DFT results

According to r²SCAN, the Ca-Mg compound Ca₂Mg in #123 has a mean Bader effective charge Q_B of Ca of 0.81 e and a mean Bader effective charge Q_B of Mg of -1.63 e.
At the r²SCAN level, Ca2Cu15Zn2 in R-3m shows a mean Bader effective charge Q_B of Ca of 1.40 e, a mean Bader effective charge Q_B of Cu of -0.21 e and a mean Bader effective charge Q_B of Zn of 0.16 e.
At the r²SCAN level, the Ta-Nb-Sn compound TaNb₅Sn₂ in #115 shows a mean Bader effective charge Q_B of Ta of 0.22 e, a mean Bader effective charge Q_B of Nb of 0.34 e and a mean Bader effective charge Q_B of Sn of -0.96 e.
According to r²SCAN, strontium manganese nitride (Sr₂MnN₂) in #12 has a mean Bader effective charge Q_B of Sr of 1.38 e, a mean Bader effective charge Q_B of Mn of 0.66 e and a mean Bader effective charge Q_B of N of -1.71 e.
At the r²SCAN level, Sc₅AsSe₄ in #71 shows a mean Bader effective charge Q_B of Sc of 1.60 e, a mean Bader effective charge Q_B of As of -1.87 e and a mean Bader effective charge Q_B of Se of -1.54 e.
At the r²SCAN level, the La-Rh-Au-Ga compound La₂RhAu₃Ga₄ in #115 shows a mean Bader effective charge Q_B of La of 1.65 e, a mean Bader effective charge Q_B of Rh of -0.77 e, a mean Bader effective charge Q_B of Au of -1.24 e and a mean Bader effective charge Q_B of Ga of 0.29 e.
At the r²SCAN level, the Hf-Zr-Mn-Bi compound Hf₃Zr₃MnBi₂ in #189 shows a mean Bader effective charge Q_B of Hf of 0.78 e, a mean Bader effective charge Q_B of Zr of 0.94 e, a mean Bader effective charge Q_B of Mn of -1.79 e and a mean Bader effective charge Q_B of Bi of -1.67 e.
According to r²SCAN, zirconium nickel arsenide (ZrNiAs) in #187 has a mean Bader effective charge Q_B of Zr of 1.68 e, a mean Bader effective charge Q_B of Ni of -0.64 e and a mean Bader effective charge Q_B of As of -1.05 e.
According to r²SCAN, Cs₃EuSb₂O₆ in #164 has a mean Bader effective charge Q_B of Cs of 0.82 e, a mean Bader effective charge Q_B of Eu of 2.12 e, a mean Bader effective charge Q_B of Sb of 1.71 e and a mean Bader effective charge Q_B of O of -1.33 e.
According to r²SCAN, LiCaMoO₄Cl in #11 has a mean Bader effective charge Q_B of Li of 0.92 e, a mean Bader effective charge Q_B of Ca of 1.63 e, a mean Bader effective charge Q_B of Mo of 2.74 e, a mean Bader effective charge Q_B of O of -1.12 e and a mean Bader effective charge Q_B of Cl of -0.83 e.
At the r2SCAN+rVV10 level, BaSr2Ir in Cmcm shows a mean Bader effective charge Q_B of Ba of 0.75 e, a mean Bader effective charge Q_B of Sr of 0.86 e and a mean Bader effective charge Q_B of Ir of -2.46 e.
According to r²SCAN, the Ta-Nb compound Ta₅Nb₃ in #123 has a mean Bader effective charge Q_B of Ta of -0.06 e and a mean Bader effective charge Q_B of Nb of 0.10 e.
At the r²SCAN level, Sc2Pd3Cu in P-3m1 shows a mean Bader effective charge Q_B of Sc of 1.63 e, a mean Bader effective charge Q_B of Pd of -1.07 e and a mean Bader effective charge Q_B of Cu of -0.06 e.
At the r²SCAN level, La2O2Te in I4/mmm shows a mean Bader effective charge Q_B of La of 2.02 e, a mean Bader effective charge Q_B of O of -1.36 e and a mean Bader effective charge Q_B of Te of -1.33 e.
At the r²SCAN level, zirconium rhodium antimonide (Zr₂Rh₅Sb) in #55 shows a mean Bader effective charge Q_B of Zr of 1.75 e, a mean Bader effective charge Q_B of Rh of -0.76 e and a mean Bader effective charge Q_B of Sb of 0.28 e.
At the r²SCAN level, Rb3CuSi4 in Pmmn shows a mean Bader effective charge Q_B of Rb of 0.76 e, a mean Bader effective charge Q_B of Cu of -0.28 e and a mean Bader effective charge Q_B of Si of -0.50 e.
At the r²SCAN level, CsGd(SeO₄)₂ in #147 shows a mean Bader effective charge Q_B of Cs of 0.92 e, a mean Bader effective charge Q_B of Gd of 2.31 e, a mean Bader effective charge Q_B of Se of 3.02 e and a mean Bader effective charge Q_B of O of -1.16 e.
According to r2SCAN+rVV10, Tl₃GeF₇ in #8 has a mean Bader effective charge Q_B of Tl of 0.87 e, a mean Bader effective charge Q_B of Ge of 2.79 e and a mean Bader effective charge Q_B of F of -0.77 e.
At the r²SCAN level, the Y-Pd-Ga compound Y₂Pd₃Ga₄ in #64 shows a mean Bader effective charge Q_B of Y of 1.65 e, a mean Bader effective charge Q_B of Pd of -0.96 e and a mean Bader effective charge Q_B of Ga of -0.11 e.
According to r2SCAN+rVV10, rubidium cadmium chloride (RbCd₃Cl₇) in #12 has a mean Bader effective charge Q_B of Rb of 0.87 e, a mean Bader effective charge Q_B of Cd of 1.22 e and a mean Bader effective charge Q_B of Cl of -0.65 e.
At the r2SCAN+rVV10 level, barium lutetium selenide (BaLu₂Se₄) in #62 shows a mean Bader effective charge Q_B of Ba of 1.45 e, a mean Bader effective charge Q_B of Lu of 1.93 e and a mean Bader effective charge Q_B of Se of -1.33 e.
According to r²SCAN, potassium lithium sulfide (KLiS) in #194 has a mean Bader effective charge Q_B of K of 0.78 e, a mean Bader effective charge Q_B of Li of 0.87 e and a mean Bader effective charge Q_B of S of -1.65 e.
At the r²SCAN level, La₂EuRhPt₂Pb₃ in #38 shows a mean Bader effective charge Q_B of La of 1.52 e, a mean Bader effective charge Q_B of Eu of 1.33 e, a mean Bader effective charge Q_B of Rh of -0.84 e, a mean Bader effective charge Q_B of Pt of -1.46 e and a mean Bader effective charge Q_B of Pb of -0.20 e.
At the r²SCAN level, Ba₂SiN₂ in #64 shows a mean Bader effective charge Q_B of Ba of 1.38 e, a mean Bader effective charge Q_B of Si of 1.42 e and a mean Bader effective charge Q_B of N of -2.09 e.
At the r2SCAN+rVV10 level, sodium cerium plutonium selenide (Na₃CePu₂Se₆) in #12 shows a mean Bader effective charge Q_B of Na of 0.86 e, a mean Bader effective charge Q_B of Ce of 1.79 e, a mean Bader effective charge Q_B of Pu of 1.74 e and a mean Bader effective charge Q_B of Se of -1.31 e.
At the r²SCAN level, V₁₆SiC₄ in #12 shows a mean Bader effective charge Q_B of V of 0.58 e, a mean Bader effective charge Q_B of Si of -1.51 e and a mean Bader effective charge Q_B of C of -1.93 e.
At the r²SCAN level, the Co-Al compound CoAl₃ in #12 shows a mean Bader effective charge Q_B of Co of -4.39 e and a mean Bader effective charge Q_B of Al of 1.46 e.
At the r²SCAN level, the Mg-Ir-Ag compound Mg₃IrAg₂ in #65 shows a mean Bader effective charge Q_B of Mg of 1.58 e, a mean Bader effective charge Q_B of Ir of -2.39 e and a mean Bader effective charge Q_B of Ag of -1.18 e.
According to r²SCAN, barium yttrium platinum oxide (Ba₃YPt₂O₉) in #164 has a mean Bader effective charge Q_B of Ba of 1.59 e, a mean Bader effective charge Q_B of Y of 2.19 e, a mean Bader effective charge Q_B of Pt of 1.73 e and a mean Bader effective charge Q_B of O of -1.16 e.
At the r²SCAN level, praseodymium rhodium germanide (PrRhGe₃) in #107 shows a mean Bader effective charge Q_B of Pr of 1.60 e, a mean Bader effective charge Q_B of Rh of -0.94 e and a mean Bader effective charge Q_B of Ge of -0.22 e.
According to r²SCAN, CaCo₂GeC in #63 has a mean Bader effective charge Q_B of Ca of 1.41 e, a mean Bader effective charge Q_B of Co of -0.01 e, a mean Bader effective charge Q_B of Ge of -0.37 e and a mean Bader effective charge Q_B of C of -1.01 e.
According to r2SCAN+rVV10, cesium yttrium uranium telluride (Cs₂Y₂UTe₆) in #12 has a mean Bader effective charge Q_B of Cs of 0.78 e, a mean Bader effective charge Q_B of Y of 1.87 e, a mean Bader effective charge Q_B of U of 1.81 e and a mean Bader effective charge Q_B of Te of -1.19 e.